Computed values

Crystal	Space group	System	Theory	Remark	Result
germanium	Fd-3m	Fe on Ge's site at the 90° Shockley partial, Burgers vector 1/6⟨112⟩, line along ⟨110⟩, glide plane (111), core structure: glide set, with the double-period reconstruction, one defect per 16.1 Å of line	dielectric-dependent r2SCAN hybrid on r2SCAN geometries	the same calculation in r2SCAN missed its lab check in Si; an electronic state is unsure	binding energy to the dislocation (positive if they attract, charge -1) 0.66 eV
columbium	Im-3m	Si on Nb's site at the 1/2⟨111⟩ 71° mixed dislocation, b = 1/2⟨111⟩, line direction ⟨111⟩, slip plane (110), defect spacing of 8.5 Å along the line	GGA-PBEsol	the same calculation in r2SCAN missed its lab check in other metals	binding energy to the dislocation (positive if they attract) 0.74 eV
aluminium nitride	P6_3mc	Y on Al's site at the threading screw (c-type) dislocation, b = [0001], u = [0001], lowest-energy core of those found, linear defect density 1/(10.0 Å)	HSE06 on r2SCAN geometries	the same calculation in r2SCAN missed its lab check in Si	binding energy to the dislocation (positive if they attract, Fermi level 1.8 eV above the valence band) 4.06 eV; binding energy to the dislocation (positive if they attract, Fermi level 3.94 eV above the valence band) 4.60 eV
aluminium antimonide	F-43m	Ga on Al's site at the Sb core of the 90° Shockley partial, Burgers vector 1/6⟨112⟩, line along ⟨110⟩, glide plane (111), core structure: glide set, with the double-period reconstruction, one defect per 17.5 Å of line	r²SCAN	this method missed its lab check in Si	binding energy to the dislocation (positive if they attract, Fermi level 0.31 eV above the valence band) 0.04 eV; binding energy to the dislocation (positive if they attract, Fermi level 0.77 eV above the valence band) 0.32 eV
gallium monophosphide	F-43m	interstitial Li at the perfect screw dislocation, Burgers vector 1/2⟨110⟩, line along ⟨110⟩, core structure: glide set, reconstructed with a double period, one defect per 15.4 Å of line	HSE06 on r2SCAN geometries	the same calculation in r2SCAN missed its lab check in Si	binding energy to the dislocation (positive if they attract, Fermi level 0.4 eV above the valence band) 0.52 eV; binding energy to the dislocation (positive if they attract, Fermi level 1.74 eV above the valence band) 1.84 eV
gallium monoarsenide	F-43m	interstitial O at the As core of the perfect 60° dislocation, Burgers vector 1/2⟨110⟩, line along ⟨110⟩, glide plane (111), core structure: glide set, with a 5/7 ring and a single period, one defect per 16.0 Å of line	r²SCAN	this method missed its lab check in Si	binding energy to the dislocation (positive if they attract, charge 0) 1.06 eV
indium monophosphide	F-43m	Cu on In's site at the In core of the Lomer edge dislocation, Burgers vector 1/2⟨110⟩, line along ⟨110⟩, glide plane (001), core structure: 5/7 ring, one defect per 16.7 Å of line	HSE06 on r2SCAN geometries	the same calculation in r2SCAN missed its lab check in Si; may be much too strong, as the cell's other dislocations add to the shear; includes the potential of a charged line, which depends on the cell; the crystal between the cell's cores is strongly sheared	binding energy to the dislocation (positive if they attract, Fermi level at mid-gap, charge +1 at the core and -2 in the bulk) 1.19 eV; binding energy to the dislocation (positive if they attract, charge +1) 2.41 eV; binding energy to the dislocation (positive if they attract, charge -2) 0.02 eV
elemental silicon	Fd-3m	N on Si's site at the perfect 60° dislocation, Burgers vector 1/2⟨110⟩, line along ⟨110⟩, glide plane (111), core structure: glide set, with a 5/7 ring and its core atoms paired along the line, one defect per 15.4 Å of line	HSE06 on r2SCAN geometries	the same calculation in r2SCAN missed its lab check	binding energy to the dislocation (positive if they attract, Fermi level 0.23 eV above the valence band) 2.02 eV; binding energy to the dislocation (positive if they attract, Fermi level 0.73 eV above the valence band) 2.18 eV
GaN	P63mc	Fe on Ga's site at the threading edge (a-type) dislocation, Burgers vector 1/3⟨11-20⟩, line along [0001], glide plane (1-100), core structure: 8 ring, one defect per 10.4 Å of line	r²SCAN	this method missed its lab check in Si	binding energy to the dislocation (positive if they attract, Fermi level 0.5 eV above the valence band) 0.91 eV; binding energy to the dislocation (positive if they attract, Fermi level 2.03 eV above the valence band) 1.00 eV
carborundum	F-43m	interstitial O at the C core of the Lomer edge dislocation, Burgers vector 1/2⟨110⟩, line along ⟨110⟩, glide plane (001), core structure: 5/7 ring, one defect per 12.3 Å of line	HSE06 on r2SCAN geometries	the same calculation in r2SCAN missed its lab check in Si; the crystal between the cell's cores is strongly sheared	binding energy to the dislocation (positive if they attract, Fermi level 0.34 eV above the valence band) 4.20 eV; binding energy to the dislocation (positive if they attract, Fermi level 2.18 eV above the valence band) 4.20 eV
aluminium	Fm-3m	V on Al's site at the 1/2⟨110⟩ 60° dislocation, b = 1/2⟨110⟩, line direction ⟨110⟩, slip plane (111), defect spacing of 8.5 Å along the line	GGA-PBEsol	the same calculation in r2SCAN missed its lab check	binding energy to the dislocation (positive if they attract) 0.03 eV
zinc monosulfide	F-43m	O on S's site at the S core of the 30° Shockley partial, Burgers vector 1/6⟨112⟩, line along ⟨110⟩, glide plane (111), core structure: glide set, unreconstructed, one defect per 15.2 Å of line	HSE06 on r2SCAN geometries	the same calculation in r2SCAN missed its lab check in Si	binding energy to the dislocation (positive if they attract, charge 0) 0.71 eV
metallic silver	Fm-3m	Pt on Ag's site at the 1/2⟨110⟩ edge dislocation, b = 1/2⟨110⟩, line direction ⟨112⟩, slip plane (111), defect spacing of 9.9 Å along the line	r2SCAN on PBEsol geometries	this method missed its lab check	binding energy to the dislocation (positive if they attract) 0.02 eV
cadmium(II) telluride	F-43m	Na on Cd's site at the Cd core of the Frank partial of interstitial type, b = 1/3⟨111⟩, line direction ⟨110⟩, stacking fault on (111), lowest-energy core structure found, one defect per 18.5 Å of dislocation line	HSE06 on r2SCAN geometries	the same calculation in r2SCAN missed its lab check in Si; the core shifts or is rebuilt, so it depends on the defects' spacing; includes the potential of a charged line, which depends on the cell	binding energy to the dislocation (positive if they attract, Fermi level 65% of the way up the gap, charge +1 at the core and -1 in the bulk) 1.28 eV; binding energy to the dislocation (positive if they attract, charge -1) 0.81 eV
elemental rhodium	Fm-3m	interstitial He at the 1/2⟨110⟩ edge dislocation, b = 1/2⟨110⟩, line direction ⟨112⟩, slip plane (111), defect spacing of 9.3 Å along the line	r2SCAN on PBEsol geometries	this method missed its lab check in other metals	binding energy to the dislocation (positive if they attract) 1.83 eV
ZnSe	F-43m	Cu on Zn's site at the perfect screw dislocation, Burgers vector 1/2⟨110⟩, line along ⟨110⟩, lowest core structure found, one defect per 16.0 Å of line	r²SCAN	this method missed its lab check in Si	binding energy to the dislocation (positive if they attract, Fermi level 0.12 eV above the valence band) 0.41 eV; binding energy to the dislocation (positive if they attract, Fermi level 1.77 eV above the valence band) 0.24 eV